First-principles data

- (100) Zr4NiGe surface in I422, 6.5 Å thick: HSE06 (remark: doubtful: it includes the strain energy of another functional's geometry) surface energy γ 2.06 J/m²
- ZrTi2PdO in I4/mcm, neutral Zr-on-Ti antisite, 30-atom cell: PBEsol electronic density of states near the Fermi level (within about 0.4 eV) 0.788 states/eV per atom
- Co6BSn2 in Fm-3m, (111) surface, 4.3 Å film: r²SCAN (remark: doubtful) electronic density of states near the Fermi level (within about 0.2 eV) 0.510 states/eV per atom, spin polarisation of the electronic states near the Fermi level -12.49 %, maximum atom-resolved spin moment 1.649 μ_B
- (001) Au5In2 surface in C2/c, 3.8 Å thick: r²SCAN calculated band gap Eg 0.00 eV
- Co2ZrSi2 in I4/mmm, Pt substituting for Co, 1 in 10: r²SCAN a-axis lattice constant 3.735 Å, unit cell dimension c 9.704 Å, doped-site bond distance d_avg, averaged over the 4 nearest neighbours 2.350 Å, change in average atomic volume 1.947 %
- Cs2AgBiBr6 in I4/mmm, Te substituting for Br, 1 in 18: r²SCAN total spin moment ms of the cell 1 μ_B, maximum atom-resolved spin moment 0.448 μ_B
- LiTiTe2 in P-3m1: r²SCAN volume per atom 23.9 A^3/atom
- YbHg2 in P6/mmm: r²SCAN (remark: doubtful: the average over energy may be far from the value at the Fermi level itself, and can even change the other way) electronic density of states near the Fermi level (within about 0.4 eV) 3.811 states/eV per atom